Formula, Symmetry, Case, Functional, Remark, Ordinary weak-field Hall coefficient at 295 K (negative if electron-like) (field along a) [×10⁻¹⁰ m³/C], Ordinary weak-field Hall coefficient at 295 K (negative if electron-like) (field along b) [×10⁻¹⁰ m³/C], Ordinary weak-field Hall coefficient at 295 K (negative if electron-like) (field along c) [×10⁻¹⁰ m³/C], Ordinary weak-field Hall coefficient at 295 K (negative if electron-like) (averaged over directions) [×10⁻¹⁰ m³/C]
Rh8Sr3B6, #69, "r²SCAN geometry, a < b < c setting", r2SCAN + Boltzmann transport with a constant relaxation time, this method missed its lab check on Hall coefficients for a constant mean free path, 5.36, 2.23, 6.35, 4.64